## low-density a-InGaZnO4 (ρ = 4.75 g/cm³), O atom (bonded to 2 In and 2 Zn at 1.99 to 2.24 Å), defect-free, quenched sample 7
LAK on r2SCAN geometries results
remark: such values missed their lab check; a learned potential made the glass; the sign means little, as η is near 1
¹⁷O quadrupolar coupling constant C_Q: 1.28 MHz